At the r²SCAN level, Se-substituted 3C-SiC (F-43m) at a doping level of 1.5×10²¹ atoms/cm³ (3.12% of Si lattice positions) (periodic array of neutral dopants, at the undoped r2SCAN lattice, second-lowest competing form, site symmetry 3m) (remark: not checked against measurements) shows an energy relative to the preferred form with site symmetry -43m of 0.06 eV, a mean nearest-neighbor distance of Se of 2.072 Å, a shortest nearest-neighbor distance of Se of 1.949 Å, a longest nearest-neighbor distance of Se of 2.440 Å and a displacement of Se from the lattice site of 0.49 Å.